Calculated properties

net reaction MoBr₄ → Mo + 2 Br₂ (solid Mo, gas-phase MoBr₄ and Br₂)
functional: CCSD(T) with measured sublimation enthalpies
reaction enthalpy at 298 K: 2.12 eV

reaction Ru(dmpd)2(g) + 39 O3(g) → Ru(s) + 14 CO2(g) + 39 O2(g) + 11 H2O(g), dmpd: 2,4-dimethylpentadienyl
functional: CCSD(T) with measured sublimation enthalpies
reaction enthalpy at 298 K: -144.54 eV